Relaxed structures from a DFT study of the reaction GeCl4(g) + H* → GeCl3* + HCl(g) (exchange with a surface group; the two bonds swap partners) at a surface Ge atom next to Si on H-covered Si(001)-2×1

They can include metastable forms, forms that only their symmetry keeps from distorting, and reference structures, such as a clean host or a free molecule. Many lattices were held, and may come from another functional. Learned potentials proposed many of the starting structures, and made any amorphous part.

A slab (4 Cl, 2 Ge, 48 H and 111 Si atoms), relaxed in r2SCAN+rVV10 with the first 64 atoms held:
165
Lattice="15.3748 0 0 0 15.3748 0 0 0 27.5" pbc="T T F"
H 1.922 0.789 6
H 5.766 0.789 6
H 9.609 0.789 6
H 13.453 0.789 6
H 1.922 3.055 6
H 5.766 3.055 6
H 9.609 3.055 6
H 13.453 3.055 6
H 1.922 4.633 6
H 5.766 4.633 6
H 9.609 4.633 6
H 13.453 4.633 6
H 1.922 6.899 6
H 5.766 6.899 6
H 9.609 6.899 6
H 13.453 6.899 6
H 1.922 8.476 6
H 5.766 8.476 6
H 9.609 8.476 6
H 13.453 8.476 6
H 1.922 10.742 6
H 5.766 10.742 6
H 9.609 10.742 6
H 13.453 10.742 6
H 1.922 12.32 6
H 5.766 12.32 6
H 9.609 12.32 6
H 13.453 12.32 6
H 1.922 14.586 6
H 5.766 14.586 6
H 9.609 14.586 6
H 13.453 14.586 6
Si 1.922 1.922 6.968
Si 5.766 1.922 6.968
Si 9.609 1.922 6.968
Si 13.453 1.922 6.968
Si 1.922 5.766 6.968
Si 5.766 5.766 6.968
Si 9.609 5.766 6.968
Si 13.453 5.766 6.968
Si 1.922 9.609 6.968
Si 5.766 9.609 6.968
Si 9.609 9.609 6.968
Si 13.453 9.609 6.968
Si 1.922 13.453 6.968
Si 5.766 13.453 6.968
Si 9.609 13.453 6.968
Si 13.453 13.453 6.968
Si 0 1.922 8.327
Si 3.844 1.922 8.327
Si 7.687 1.922 8.327
Si 11.531 1.922 8.327
Si 0 5.766 8.327
Si 3.844 5.766 8.327
Si 7.687 5.766 8.327
Si 11.531 5.766 8.327
Si 0 9.609 8.327
Si 3.844 9.609 8.327
Si 7.687 9.609 8.327
Si 11.531 9.609 8.327
Si 0 13.453 8.327
Si 3.844 13.453 8.327
Si 7.687 13.453 8.327
Si 11.531 13.453 8.327
Si 3.877 0 9.682
Si 7.654 0 9.682
Si 11.564 0 9.681
Si 15.342 0 9.681
Si 3.877 3.844 9.682
Si 7.655 3.844 9.684
Si 11.563 3.843 9.68
Si 15.344 3.843 9.681
Si 3.878 7.687 9.686
Si 7.654 7.687 9.685
Si 11.56 7.687 9.685
Si 15.343 7.687 9.684
Si 3.877 11.531 9.682
Si 7.655 11.53 9.684
Si 11.563 11.532 9.68
Si 15.344 11.532 9.68
Si 1.921 0 10.953
Si 9.61 0 10.952
Si 1.923 3.844 10.954
Si 9.61 3.844 10.955
Si 1.923 7.687 10.958
Si 9.606 7.687 10.961
Si 1.923 11.531 10.954
Si 9.611 11.531 10.955
Si 5.765 0 11.123
Si 13.453 0 11.121
Si 5.765 3.845 11.125
Si 13.454 3.839 11.115
Si 5.766 7.688 11.131
Si 13.452 7.687 11.121
Si 5.765 11.529 11.125
Si 13.454 11.536 11.115
Si 1.921 1.921 12.267
Si 9.61 1.921 12.267
Si 1.923 5.764 12.27
Si 9.607 5.762 12.274
Si 1.923 9.611 12.271
Si 9.606 9.612 12.274
Si 1.921 13.454 12.266
Si 9.61 13.454 12.266
Si 5.765 1.922 12.524
Si 13.453 1.921 12.521
Si 5.762 5.765 12.532
Si 13.453 5.758 12.512
Si 5.762 9.61 12.534
Si 13.453 9.617 12.512
Si 5.765 13.453 12.523
Si 13.453 13.454 12.52
Si 0.109 1.921 13.76
Si 3.732 1.921 13.761
Si 7.798 1.916 13.759
Si 11.422 1.921 13.759
Si 7.795 5.741 13.767
Si 0.103 5.76 13.753
Si 3.73 5.766 13.773
Si 11.43 5.757 13.755
Si 0.103 9.614 13.753
Si 3.73 9.609 13.775
Si 7.795 9.634 13.769
Si 11.43 9.617 13.755
Si 0.109 13.454 13.759
Si 3.732 13.454 13.759
Si 7.798 13.459 13.758
Si 11.423 13.454 13.759
Si 0.717 0 14.978
Si 3.124 0 14.979
Si 8.407 0 14.979
Si 10.815 0 14.978
Si 0.713 3.843 14.979
Si 3.121 3.839 14.983
Si 8.409 3.828 14.985
Si 10.816 3.84 14.98
Si 0.692 7.687 14.965
Si 3.093 7.686 14.979
Ge 8.433 7.687 15.005
Si 10.872 7.687 14.971
Si 0.712 11.532 14.978
Si 3.119 11.537 14.982
Si 8.41 11.548 14.985
Si 10.817 11.534 14.98
H 0.182 -0.001 16.372
H 3.658 -0.001 16.373
H 7.872 -0.002 16.372
H 11.35 0 16.372
H 0.177 3.843 16.371
H 3.65 3.827 16.378
H 7.878 3.82 16.38
H 11.353 3.84 16.373
H 0.158 7.686 16.358
H 3.565 7.683 16.39
H 11.409 7.688 16.364
H 0.176 11.532 16.371
H 11.354 11.535 16.373
H 3.645 11.556 16.378
H 7.882 11.559 16.38
H 7.948 7.684 16.46
Cl 5.72 9.474 17.485
Cl 5.726 5.975 17.602
Ge 5.906 7.764 18.725
Cl 7.798 7.801 19.671
Cl 4.378 7.811 20.188

A slab (4 Cl, 2 Ge, 48 H and 111 Si atoms), relaxed in r2SCAN+rVV10 with the first 64 atoms held:
165
Lattice="15.3748 0 0 0 15.3748 0 0 0 27.5" pbc="T T F"
H 1.922 0.789 6
H 5.766 0.789 6
H 9.609 0.789 6
H 13.453 0.789 6
H 1.922 3.055 6
H 5.766 3.055 6
H 9.609 3.055 6
H 13.453 3.055 6
H 1.922 4.633 6
H 5.766 4.633 6
H 9.609 4.633 6
H 13.453 4.633 6
H 1.922 6.899 6
H 5.766 6.899 6
H 9.609 6.899 6
H 13.453 6.899 6
H 1.922 8.476 6
H 5.766 8.476 6
H 9.609 8.476 6
H 13.453 8.476 6
H 1.922 10.742 6
H 5.766 10.742 6
H 9.609 10.742 6
H 13.453 10.742 6
H 1.922 12.32 6
H 5.766 12.32 6
H 9.609 12.32 6
H 13.453 12.32 6
H 1.922 14.586 6
H 5.766 14.586 6
H 9.609 14.586 6
H 13.453 14.586 6
Si 1.922 1.922 6.968
Si 5.766 1.922 6.968
Si 9.609 1.922 6.968
Si 13.453 1.922 6.968
Si 1.922 5.766 6.968
Si 5.766 5.766 6.968
Si 9.609 5.766 6.968
Si 13.453 5.766 6.968
Si 1.922 9.609 6.968
Si 5.766 9.609 6.968
Si 9.609 9.609 6.968
Si 13.453 9.609 6.968
Si 1.922 13.453 6.968
Si 5.766 13.453 6.968
Si 9.609 13.453 6.968
Si 13.453 13.453 6.968
Si 0 1.922 8.327
Si 3.844 1.922 8.327
Si 7.687 1.922 8.327
Si 11.531 1.922 8.327
Si 0 5.766 8.327
Si 3.844 5.766 8.327
Si 7.687 5.766 8.327
Si 11.531 5.766 8.327
Si 0 9.609 8.327
Si 3.844 9.609 8.327
Si 7.687 9.609 8.327
Si 11.531 9.609 8.327
Si 0 13.453 8.327
Si 3.844 13.453 8.327
Si 7.687 13.453 8.327
Si 11.531 13.453 8.327
Si 3.876 0 9.682
Si 7.654 0 9.682
Si 11.565 0 9.682
Si 15.342 0 9.683
Si 3.876 3.843 9.681
Si 7.655 3.843 9.682
Si 11.566 3.843 9.681
Si 15.343 3.843 9.682
Si 3.876 7.687 9.684
Si 7.655 7.688 9.683
Si 11.562 7.688 9.685
Si 15.341 7.688 9.684
Si 3.876 11.531 9.681
Si 7.656 11.531 9.683
Si 11.566 11.531 9.681
Si 15.343 11.531 9.683
Si 1.922 -0.001 10.955
Si 9.61 0.002 10.953
Si 1.922 3.844 10.955
Si 9.611 3.842 10.952
Si 1.921 7.687 10.955
Si 9.607 7.688 10.959
Si 1.922 11.531 10.955
Si 9.613 11.531 10.954
Si 5.765 0.001 11.122
Si 13.453 0 11.123
Si 5.764 3.841 11.12
Si 13.454 3.842 11.121
Si 5.766 7.687 11.124
Si 13.452 7.688 11.125
Si 5.764 11.533 11.12
Si 13.454 11.531 11.123
Si 1.922 1.922 12.268
Si 9.61 1.922 12.269
Si 1.921 5.765 12.27
Si 9.609 5.761 12.266
Si 1.921 9.609 12.269
Si 9.611 9.612 12.272
Si 1.922 13.452 12.269
Si 9.61 13.455 12.265
Si 5.765 1.921 12.523
Si 13.453 1.922 12.524
Si 5.761 5.761 12.52
Si 13.453 5.763 12.522
Si 5.762 9.613 12.521
Si 13.451 9.611 12.526
Si 5.765 13.454 12.522
Si 13.453 13.453 12.523
Si 7.792 5.738 13.748
Si 0.11 1.921 13.762
Si 3.734 1.921 13.762
Si 7.797 1.918 13.761
Si 11.421 1.922 13.763
Si 0.109 5.765 13.763
Si 3.733 5.764 13.763
Si 11.422 5.762 13.759
Si 0.109 9.609 13.763
Si 3.733 9.61 13.763
Si 7.793 9.638 13.754
Si 11.422 9.611 13.77
Si 0.11 13.453 13.762
Si 3.734 13.453 13.762
Si 7.797 13.459 13.756
Si 11.421 13.454 13.758
Si 0.718 0 14.98
Si 3.126 0 14.98
Si 8.406 -0.001 14.978
Si 10.813 -0.001 14.979
Si 0.718 3.843 14.98
Si 3.126 3.843 14.981
Si 8.404 3.834 14.982
Si 10.811 3.843 14.982
Si 0.718 7.687 14.98
Si 3.127 7.687 14.981
Ge 8.399 7.687 14.994
Si 10.846 7.681 14.988
Si 0.718 11.531 14.981
Si 3.126 11.531 14.981
Si 8.4 11.547 14.983
Si 10.81 11.537 14.982
H 0.184 -0.001 16.374
H 3.66 0 16.374
H 11.347 -0.001 16.373
H 0.183 3.842 16.374
H 3.66 3.844 16.375
H 7.866 3.838 16.375
H 11.345 3.846 16.376
H 0.184 7.686 16.374
H 3.661 7.687 16.375
H 7.811 7.68 16.412
H 11.395 7.665 16.374
H 0.184 11.532 16.374
H 3.661 11.532 16.375
H 7.849 11.554 16.369
H 11.354 11.551 16.373
H 7.87 15.371 16.371
Cl 9.712 9.716 18.266
Cl 9.1 6.363 18.88
Cl 6.481 8.645 18.903
Ge 8.525 8.344 19.361
Cl 8.823 8.67 21.43

A slab (3 Cl, 2 Ge, 47 H and 111 Si atoms), relaxed in r2SCAN+rVV10 with the first 64 atoms held:
163
Lattice="15.3748 0 0 0 15.3748 0 0 0 27.5" pbc="T T F"
H 1.922 0.789 6
H 5.766 0.789 6
H 9.609 0.789 6
H 13.453 0.789 6
H 1.922 3.055 6
H 5.766 3.055 6
H 9.609 3.055 6
H 13.453 3.055 6
H 1.922 4.633 6
H 5.766 4.633 6
H 9.609 4.633 6
H 13.453 4.633 6
H 1.922 6.899 6
H 5.766 6.899 6
H 9.609 6.899 6
H 13.453 6.899 6
H 1.922 8.476 6
H 5.766 8.476 6
H 9.609 8.476 6
H 13.453 8.476 6
H 1.922 10.742 6
H 5.766 10.742 6
H 9.609 10.742 6
H 13.453 10.742 6
H 1.922 12.32 6
H 5.766 12.32 6
H 9.609 12.32 6
H 13.453 12.32 6
H 1.922 14.586 6
H 5.766 14.586 6
H 9.609 14.586 6
H 13.453 14.586 6
Si 1.922 1.922 6.968
Si 5.766 1.922 6.968
Si 9.609 1.922 6.968
Si 13.453 1.922 6.968
Si 1.922 5.766 6.968
Si 5.766 5.766 6.968
Si 9.609 5.766 6.968
Si 13.453 5.766 6.968
Si 1.922 9.609 6.968
Si 5.766 9.609 6.968
Si 9.609 9.609 6.968
Si 13.453 9.609 6.968
Si 1.922 13.453 6.968
Si 5.766 13.453 6.968
Si 9.609 13.453 6.968
Si 13.453 13.453 6.968
Si 0 1.922 8.327
Si 3.844 1.922 8.327
Si 7.687 1.922 8.327
Si 11.531 1.922 8.327
Si 0 5.766 8.327
Si 3.844 5.766 8.327
Si 7.687 5.766 8.327
Si 11.531 5.766 8.327
Si 0 9.609 8.327
Si 3.844 9.609 8.327
Si 7.687 9.609 8.327
Si 11.531 9.609 8.327
Si 0 13.453 8.327
Si 3.844 13.453 8.327
Si 7.687 13.453 8.327
Si 11.531 13.453 8.327
Si 3.877 0 9.682
Si 7.654 0 9.683
Si 11.566 0 9.68
Si 15.344 0 9.682
Si 3.874 3.843 9.681
Si 7.654 3.845 9.684
Si 11.566 3.843 9.68
Si 15.344 3.844 9.682
Si 3.875 7.687 9.685
Si 7.652 7.687 9.684
Si 11.561 7.687 9.685
Si 15.343 7.688 9.684
Si 3.874 11.532 9.681
Si 7.654 11.53 9.684
Si 11.566 11.532 9.68
Si 15.344 11.531 9.683
Si 9.612 0 10.949
Si 1.923 0 10.955
Si 1.923 3.845 10.956
Si 9.612 3.84 10.952
Si 1.922 7.688 10.961
Si 9.605 7.687 10.958
Si 1.923 11.53 10.957
Si 9.612 11.534 10.952
Si 5.764 0 11.124
Si 13.455 0 11.119
Si 5.761 3.84 11.121
Si 13.453 3.841 11.119
Si 5.764 7.687 11.129
Si 13.452 7.687 11.122
Si 5.761 11.534 11.122
Si 13.453 11.533 11.12
Si 1.924 1.922 12.269
Si 9.613 1.919 12.265
Si 1.923 5.764 12.274
Si 9.611 5.761 12.269
Si 1.924 9.61 12.275
Si 9.61 9.613 12.269
Si 1.923 13.453 12.269
Si 9.613 13.456 12.265
Si 5.762 1.921 12.526
Si 13.457 1.92 12.52
Si 5.746 5.76 12.525
Si 13.454 5.762 12.518
Si 5.745 9.614 12.526
Si 13.454 9.612 12.519
Si 5.763 13.454 12.525
Si 13.457 13.455 12.52
Si 7.782 5.706 13.741
Si 7.781 9.667 13.743
Si 0.112 1.921 13.761
Si 3.732 1.923 13.767
Si 7.8 1.912 13.754
Si 11.426 1.917 13.756
Si 0.105 5.762 13.76
Si 3.725 5.767 13.781
Si 11.425 5.755 13.763
Si 0.105 9.613 13.76
Si 3.725 9.607 13.784
Si 11.425 9.618 13.762
Si 0.111 13.453 13.761
Si 3.732 13.451 13.765
Si 7.8 13.461 13.754
Si 11.426 13.456 13.756
Ge 8.42 7.686 14.918
Si 0.718 0 14.98
Si 3.125 0 14.982
Si 8.41 -0.001 14.978
Si 10.817 -0.001 14.978
Si 0.715 3.842 14.982
Si 3.123 3.841 14.992
Si 8.415 3.816 14.988
Si 10.819 3.833 14.981
Si 0.701 7.687 14.974
Si 3.104 7.686 14.998
Si 10.869 7.687 14.989
Si 0.714 11.533 14.982
Si 3.122 11.535 14.993
Si 10.82 11.539 14.981
Si 8.416 11.558 14.989
H 0.181 -0.001 16.372
H 3.658 -0.001 16.376
H 11.353 0.001 16.371
H 0.174 3.841 16.372
H 3.652 3.835 16.386
H 7.89 3.803 16.38
H 11.354 3.835 16.374
H 0.16 7.685 16.365
H 3.594 7.681 16.401
H 11.354 7.688 16.397
H 0.173 11.535 16.372
H 3.649 11.547 16.387
H 11.354 11.535 16.374
H 7.89 11.57 16.381
H 7.871 15.373 16.37
Ge 7.311 7.689 17.082
Cl 6.01 5.975 17.332
Cl 5.986 9.391 17.289
Cl 8.603 7.726 18.803

A slab (4 Cl, 2 Ge, 48 H and 111 Si atoms), relaxed in r2SCAN+rVV10 with the first 64 atoms held:
165
Lattice="15.3748 0 0 0 15.3748 0 0 0 27.5" pbc="T T F"
H 1.922 0.789 6
H 5.766 0.789 6
H 9.609 0.789 6
H 13.453 0.789 6
H 1.922 3.055 6
H 5.766 3.055 6
H 9.609 3.055 6
H 13.453 3.055 6
H 1.922 4.633 6
H 5.766 4.633 6
H 9.609 4.633 6
H 13.453 4.633 6
H 1.922 6.899 6
H 5.766 6.899 6
H 9.609 6.899 6
H 13.453 6.899 6
H 1.922 8.476 6
H 5.766 8.476 6
H 9.609 8.476 6
H 13.453 8.476 6
H 1.922 10.742 6
H 5.766 10.742 6
H 9.609 10.742 6
H 13.453 10.742 6
H 1.922 12.32 6
H 5.766 12.32 6
H 9.609 12.32 6
H 13.453 12.32 6
H 1.922 14.586 6
H 5.766 14.586 6
H 9.609 14.586 6
H 13.453 14.586 6
Si 1.922 1.922 6.968
Si 5.766 1.922 6.968
Si 9.609 1.922 6.968
Si 13.453 1.922 6.968
Si 1.922 5.766 6.968
Si 5.766 5.766 6.968
Si 9.609 5.766 6.968
Si 13.453 5.766 6.968
Si 1.922 9.609 6.968
Si 5.766 9.609 6.968
Si 9.609 9.609 6.968
Si 13.453 9.609 6.968
Si 1.922 13.453 6.968
Si 5.766 13.453 6.968
Si 9.609 13.453 6.968
Si 13.453 13.453 6.968
Si 0 1.922 8.327
Si 3.844 1.922 8.327
Si 7.687 1.922 8.327
Si 11.531 1.922 8.327
Si 0 5.766 8.327
Si 3.844 5.766 8.327
Si 7.687 5.766 8.327
Si 11.531 5.766 8.327
Si 0 9.609 8.327
Si 3.844 9.609 8.327
Si 7.687 9.609 8.327
Si 11.531 9.609 8.327
Si 0 13.453 8.327
Si 3.844 13.453 8.327
Si 7.687 13.453 8.327
Si 11.531 13.453 8.327
Si 3.876 0 9.682
Si 7.654 0 9.682
Si 11.564 0 9.681
Si 15.342 0 9.682
Si 3.877 3.844 9.682
Si 7.655 3.844 9.684
Si 11.563 3.843 9.681
Si 15.344 3.843 9.68
Si 3.878 7.687 9.685
Si 7.654 7.687 9.685
Si 11.56 7.687 9.685
Si 15.343 7.687 9.684
Si 3.878 11.531 9.682
Si 7.655 11.531 9.684
Si 11.563 11.532 9.68
Si 15.344 11.532 9.68
Si 1.921 -0.001 10.954
Si 9.61 0 10.952
Si 1.923 3.844 10.954
Si 9.61 3.845 10.956
Si 1.923 7.687 10.957
Si 9.606 7.687 10.962
Si 1.923 11.531 10.954
Si 9.611 11.53 10.955
Si 5.765 0 11.123
Si 13.453 0 11.121
Si 5.765 3.845 11.125
Si 13.454 3.839 11.116
Si 5.766 7.687 11.13
Si 13.452 7.687 11.121
Si 5.765 11.53 11.125
Si 13.454 11.535 11.115
Si 1.921 1.921 12.266
Si 9.61 1.921 12.266
Si 1.923 5.763 12.27
Si 9.607 5.763 12.276
Si 1.923 9.611 12.27
Si 9.607 9.612 12.274
Si 1.921 13.453 12.267
Si 9.61 13.453 12.266
Si 5.765 1.922 12.523
Si 13.453 1.921 12.521
Si 5.764 5.764 12.533
Si 13.453 5.758 12.513
Si 5.764 9.61 12.532
Si 13.454 9.617 12.512
Si 5.765 13.453 12.523
Si 13.453 13.453 12.521
Si 0.109 1.92 13.759
Si 3.732 1.921 13.76
Si 7.798 1.915 13.758
Si 11.422 1.92 13.759
Si 7.795 5.744 13.771
Si 0.103 5.76 13.754
Si 3.732 5.763 13.771
Si 11.43 5.758 13.757
Si 0.104 9.614 13.755
Si 3.732 9.611 13.77
Si 7.796 9.631 13.768
Si 11.43 9.617 13.755
Si 0.109 13.453 13.76
Si 3.733 13.453 13.761
Si 7.798 13.458 13.759
Si 11.422 13.453 13.759
Si 0.717 -0.001 14.978
Si 3.124 0 14.979
Si 8.407 -0.001 14.978
Si 10.814 -0.001 14.978
Si 0.713 3.842 14.978
Si 3.119 3.838 14.983
Si 8.409 3.827 14.984
Si 10.816 3.84 14.98
Si 0.697 7.687 14.967
Si 3.097 7.687 14.969
Ge 8.433 7.689 15.015
Si 10.873 7.688 14.973
Si 0.714 11.532 14.979
Si 3.121 11.535 14.983
Si 8.408 11.546 14.984
Si 10.816 11.533 14.98
H 0.182 -0.001 16.372
H 3.658 0 16.373
H 7.871 -0.001 16.372
H 11.349 0.001 16.372
H 0.176 3.842 16.371
H 3.645 3.824 16.379
H 7.88 3.813 16.379
H 11.352 3.838 16.373
H 0.171 7.686 16.364
H 3.577 7.688 16.377
H 11.413 7.689 16.364
H 0.178 11.531 16.372
H 3.649 11.547 16.379
H 11.352 11.535 16.373
H 7.875 11.554 16.378
H 7.945 7.693 16.468
Cl 5.764 5.907 17.525
Cl 5.743 9.399 17.624
Ge 5.453 7.617 18.737
Cl 3.481 7.582 19.504
Cl 6.836 7.581 20.337

A slab (4 Cl, 2 Ge, 48 H and 111 Si atoms), relaxed in r2SCAN+rVV10 with the first 64 atoms held:
165
Lattice="15.3748 0 0 0 15.3748 0 0 0 27.5" pbc="T T F"
H 1.922 0.789 6
H 5.766 0.789 6
H 9.609 0.789 6
H 13.453 0.789 6
H 1.922 3.055 6
H 5.766 3.055 6
H 9.609 3.055 6
H 13.453 3.055 6
H 1.922 4.633 6
H 5.766 4.633 6
H 9.609 4.633 6
H 13.453 4.633 6
H 1.922 6.899 6
H 5.766 6.899 6
H 9.609 6.899 6
H 13.453 6.899 6
H 1.922 8.476 6
H 5.766 8.476 6
H 9.609 8.476 6
H 13.453 8.476 6
H 1.922 10.742 6
H 5.766 10.742 6
H 9.609 10.742 6
H 13.453 10.742 6
H 1.922 12.32 6
H 5.766 12.32 6
H 9.609 12.32 6
H 13.453 12.32 6
H 1.922 14.586 6
H 5.766 14.586 6
H 9.609 14.586 6
H 13.453 14.586 6
Si 1.922 1.922 6.968
Si 5.766 1.922 6.968
Si 9.609 1.922 6.968
Si 13.453 1.922 6.968
Si 1.922 5.766 6.968
Si 5.766 5.766 6.968
Si 9.609 5.766 6.968
Si 13.453 5.766 6.968
Si 1.922 9.609 6.968
Si 5.766 9.609 6.968
Si 9.609 9.609 6.968
Si 13.453 9.609 6.968
Si 1.922 13.453 6.968
Si 5.766 13.453 6.968
Si 9.609 13.453 6.968
Si 13.453 13.453 6.968
Si 0 1.922 8.327
Si 3.844 1.922 8.327
Si 7.687 1.922 8.327
Si 11.531 1.922 8.327
Si 0 5.766 8.327
Si 3.844 5.766 8.327
Si 7.687 5.766 8.327
Si 11.531 5.766 8.327
Si 0 9.609 8.327
Si 3.844 9.609 8.327
Si 7.687 9.609 8.327
Si 11.531 9.609 8.327
Si 0 13.453 8.327
Si 3.844 13.453 8.327
Si 7.687 13.453 8.327
Si 11.531 13.453 8.327
Si 3.876 0 9.682
Si 7.655 0 9.683
Si 11.564 0 9.682
Si 15.342 0 9.683
Si 3.876 3.843 9.681
Si 7.655 3.844 9.683
Si 11.566 3.843 9.681
Si 15.343 3.843 9.682
Si 3.876 7.687 9.684
Si 7.654 7.687 9.683
Si 11.562 7.687 9.684
Si 15.341 7.687 9.683
Si 3.876 11.532 9.681
Si 7.655 11.531 9.683
Si 11.566 11.532 9.681
Si 15.343 11.531 9.682
Si 1.922 0 10.955
Si 9.61 -0.001 10.954
Si 1.922 3.844 10.955
Si 9.612 3.842 10.952
Si 1.921 7.687 10.955
Si 9.607 7.686 10.958
Si 1.922 11.531 10.955
Si 9.612 11.532 10.952
Si 5.765 0 11.122
Si 13.453 0 11.123
Si 5.764 3.842 11.12
Si 13.454 3.843 11.122
Si 5.766 7.687 11.124
Si 13.452 7.687 11.124
Si 5.764 11.533 11.12
Si 13.454 11.532 11.121
Si 1.922 1.922 12.268
Si 9.61 1.921 12.266
Si 1.921 5.766 12.27
Si 9.61 5.761 12.269
Si 1.921 9.609 12.269
Si 9.609 9.613 12.267
Si 1.922 13.453 12.269
Si 9.61 13.452 12.269
Si 5.765 1.921 12.522
Si 13.453 1.922 12.523
Si 5.763 5.761 12.521
Si 13.453 5.763 12.523
Si 5.762 9.612 12.521
Si 13.454 9.611 12.522
Si 5.765 13.453 12.523
Si 13.453 13.452 12.524
Si 0.11 1.922 13.762
Si 3.734 1.922 13.762
Si 7.797 1.915 13.757
Si 11.421 1.92 13.76
Si 7.794 5.738 13.752
Si 0.109 5.765 13.763
Si 3.734 5.765 13.762
Si 11.422 5.762 13.764
Si 0.109 9.609 13.762
Si 3.733 9.609 13.763
Si 7.793 9.635 13.751
Si 11.422 9.612 13.758
Si 0.11 13.453 13.762
Si 3.734 13.453 13.762
Si 7.797 13.456 13.761
Si 11.421 13.451 13.764
Si 0.718 0 14.98
Si 3.126 0 14.98
Si 8.406 -0.001 14.978
Si 10.813 -0.001 14.979
Si 0.718 3.843 14.98
Si 3.126 3.843 14.981
Si 8.401 3.829 14.982
Si 10.81 3.839 14.981
Si 0.719 7.687 14.981
Si 3.128 7.687 14.981
Ge 8.401 7.687 14.997
Si 10.85 7.69 14.983
Si 0.718 11.531 14.98
Si 3.126 11.531 14.981
Si 8.403 11.54 14.983
Si 10.811 11.53 14.984
H 0.184 0 16.374
H 3.659 0 16.374
H 7.87 0 16.372
H 11.347 0.003 16.374
H 0.183 3.843 16.374
H 3.661 3.844 16.374
H 7.856 3.825 16.371
H 11.351 3.83 16.373
H 0.184 7.687 16.374
H 3.663 7.687 16.375
H 7.809 7.686 16.414
H 11.415 7.698 16.362
H 0.183 11.531 16.374
H 3.66 11.53 16.375
H 7.863 11.536 16.375
H 11.347 11.528 16.378
Cl 9.734 5.777 18.289
Cl 9.542 9.238 18.555
Cl 6.75 7.287 19.19
Ge 8.858 7.393 19.344
Cl 9.415 7.268 21.381
